First-principles data

Within rev-vdW-DF2, the band of the O-C stretch of CH3 bonded to O (the higher in wavenumber of 2 such; 2 modes per cell) at the reacting site after the step Hf-O-H* + Ti(OMe)4 → Hf-O-Ti(OMe)3* + MeOH (earlier: HfCl4 binds at O-H and loses Cl as HCl, then H2O replaces the grafted group's Cl with OH, releasing HCl (three times)) on alpha-cristobalite SiO2 (101) surface carrying 4.9 × 10¹⁴ single silanols/cm² (1.6 nm² supercell) (remark: not checked against measurements; the product may have lower forms) is found to have an out-of-plane IR intensity per cell of 170 km/mol.

The band of the in-plane vibration of H bonded to three Rh (the lower in wavenumber of 2 such; one mode per cell) at the reacting site after the step H2O → OH* + H* (H2O dissociates at a bond to H) on bare Rh(111) (1.0 nm² cell) was studied in r2SCAN+rVV10 (remark: not checked against measurements; the product may have lower forms), where its out-of-plane IR intensity per cell equals 0.0 km/mol.

Within DFT-PBEsol, the band of the C-C stretch of CH3 bonded to C (mixed with the rock of CH3 bonded to C; the higher in wavenumber of 2 such; 2 modes per cell) at the reacting site after the step AsH2C(CH3)3(g) → AsHC(CH3)3* + H* (at two bonded surface atoms (bare Al and bare As)) on clean AlAs(110) slab (1.4 nm² supercell) (remark: not checked against measurements; the product may have lower forms) is found to have an out-of-plane IR intensity per cell of 0.5 km/mol.

Within rev-vdW-DF2, the band of the O-H stretch of hydrogen-bonded OH bonded to two Al (the higher in wavenumber of 2 such; one mode per cell) on amorphous Al2O3 slab bearing 7.2 OH per square nanometer of surface (1.1 nm² supercell) (remark: not checked against measurements; one small patch, and a learned potential made the glass) is found to have an out-of-plane IR intensity per cell of 75 km/mol.